Simulation summary

According to LAK on r2SCAN geometries, an In atom (bonded to 5 O; 3.58 Å from the defect) at an O vacancy holding two H (charge 0; as two H on metals; the missing O was bonded to 2 Ga and 1 Zn; nearest metals Zn at 1.8 Å, Ga at 2.0 Å, Ga at 2.2 Å, In at 3.6 Å and Zn at 3.7 Å) in a-InGaZnO4 cooled at a rate of 270 × 10¹² K/s (remark: such values missed their lab check, which had only other elements; a learned potential made the glass; includes a lasting rearrangement of the glass) has a ¹¹⁵In quadrupolar coupling constant C_Q of 208 MHz.